Calculated properties

With DFT (r2SCAN), we obtain for ordered Sn0.6Ge0.4 (space group Cm) a ΔHf of 0.2 eV per atom.

With DFT (r2SCAN), we obtain for the (100) surface of Cs2ZrCl4Br2 (space group C2/m) (12.8 Å film) an EA of 2.7 eV.

Calculations on the (11-20) surface plane of RaPbTeO6 (space group P312) (8.3-Å-thick slab) with hybrid DFT (HSE06) yield a theoretical smallest valence-to-conduction band gap at the same k-point of 3.121 eV.

Calculations on Mo2VSe5Te (space group Cm) with HSE06+D3(BJ) yield a total magnetic moment per atom of 0.1 Bohr magnetons per atom.

With mTASK, we obtain for a neutral titanium monovacancy in natisite-type Na2TiGeO5 (periodic cell with 36 atoms) a net spin magnetization integrated over the cell of 4 μ_B.

With DFT-LDA, we obtain for a neutral lanthanum monovacancy in La2ZnPtO6 (space group R-3) (30 atoms per supercell, pure elements as reference) (remark: doubtful: it includes the strain energy of another functional's geometry) an E_form of 11.2 eV.

Calculations on a neutral gallium-on-lithium antisite defect in LiZn2GaSe4 (space group I-42m) (40 atoms per supercell, pure elements as reference) with PET-OMat-S (machine-learned potential) yield an E_form of 2.8 eV.

With TM, we obtain for a neutral platinum monovacancy (next to 6 Cu and 6 Pt) in Pt3Cu2 (space group P4/m) (platinum-rich, 30 atoms/cell) (remark: doubtful: it includes the strain energy of another functional's geometry) an E_form of 1.8 eV.

With hybrid DFT (HSE06), we obtain for Y4PtZn2Al (space group R-3m) a theoretical energy band gap of 0.0 eV.

Calculations on Li substituting for Pd in Zr2PdAu3 (space group P4mm) (1 in 4) with DFT (r2SCAN) yield a substitution energy E_sub of 1.3 eV.

With DFT (r2SCAN), we obtain for the (11-20) surface of HgAsP (space group P3m1) (10.5 Å film) (remark: doubtful: it includes the strain energy of another functional's geometry) an E_surf of 0.5 J/m².

Calculations on Sc3FeRu2Si3 (space group Amm2) with DFT (r2SCAN) yield a ΔHf of -0.8 eV per atom.

Calculations on ordered CrTa0.5Nb0.5C2 (space group R-3m) with hybrid DFT (HSE06) yield a density of states N(E) averaged over approximately EF ± 0.2 eV of 0.171 states/eV per atom, a spin polarization around the Fermi energy of 18.78 % and a max. atomic spin moment ms of 2.501 μ_B.

With MACE-MPA-0 (machine-learned potential), we obtain for a neutral Si-on-Ti antisite in HfTiSi2O8 (space group Immm) (48-atom cell, from the pure elements) an E_form of 1.7 eV.

Calculations on a selenium substitutional on nitrogen in tricobalt nitride (Co3N) (space group P6322) (1 of 6 replaced) with DFT (r2SCAN) yield a density of states N(E) averaged over approximately EF ± 0.4 eV of 0.796 states/eV per atom, a spin polarization around the Fermi energy of -53.19 %, a net spin magnetization integrated over the cell of 29.42 μ_B and a max. atomic spin moment ms of 1.938 μ_B.

With DFT-LDA, we obtain for the (100) surface plane of RbMoPO5Cl (space group P4/nmm) (9.7-Å-thick slab) (remark: doubtful: it includes the strain energy of another functional's geometry) an E_surf of 0.7 J/m².